DFT results

When an In atom (neighbours O at 2.08, 2.12, 2.14 and 2.18 Å; H at 1.87 Å; nearest metal In at 3.10 Å; 1.87 Å from the defect) at an O vacancy holding two H (charge +2; as one H on metal and a hydroxyl; the missing O was bonded to 2 In and 2 Zn; nearest metals In at 2.1 Å, Zn at 2.1 Å, Zn at 2.4 Å, In at 2.8 Å and Zn at 3.0 Å) in indium zinc oxide (amorphous, 1 In per 2 Zn) is calculated with r2SCAN ΔSCF (remark: not checked against measurements; a learned potential made the glass; without the cell's charged background, about 0.2 eV higher per unit of positive charge), the In 3d chemical shift in binding energy, referenced to the average of all In sites in the defect-free film is 0.00 eV.

When an In atom (with a share of the trapped electrons; neighbours O at 2.07, 2.22 and 2.28 Å; nearest metal Zn at 3.05 Å; 2.08 Å from the defect) at an O vacancy holding one H (charge -1; as H on metal; the missing O was bonded to 3 In and 1 Zn; nearest metals In at 2.1 Å, In at 2.1 Å, In at 2.4 Å, Zn at 2.4 Å and Zn at 3.0 Å) in glassy InGaZnO4 is calculated with r2SCAN ΔSCF (remark: not checked against measurements; a learned potential made the glass; it may ionize in a larger cell; metals trap two of the electrons, and in HSE06 such forms are almost never as stable as charge +1; without the cell's charged background, about 0.2 eV higher per unit of positive charge), the In 3d chemical shift in binding energy, referenced to the average of all In sites in the defect-free film is -1.17 eV.

When an In atom (neighbours O at 2.02, 2.16, 2.18, 2.20, 2.26 and 2.51 Å; nearest metal Ga at 3.11 Å) in indium gallium oxide (amorphous, 1 In per 2 Ga) (quenched, defect-free, sample ID 5) is calculated with r2SCAN ΔSCF (remark: not checked against measurements; a learned potential made the glass), the In 3d chemical shift in binding energy, referenced to the average of all In sites in the defect-free film is 0.05 eV.

We ran PBEsol ΔSCF on HSE06 geometries on an In atom (bonded to 6 O at 2.12 to 2.23 Å; 3.8 Å from the defect's centre; 2.1 Å into the amorphous In2O3 from the interface) at an In vacancy with added 3 H (charge 0; 3.4 Å into the amorphous In2O3 from the interface) in a stack of a-HfO2 on a-In2O3 (remark: atoms' shifts narrowly missed their lab check; one small model of the interface; includes a wider rearrangement of the stack) and found that its change in the same atom's In 3d binding energy on introducing the defect is 0.24 eV, its In 3d initial-state shift referenced to the same atom without the defect is 0.19 eV and its final-state contribution to the In 3d core-level shift relative to the same atom without the defect is 0.05 eV.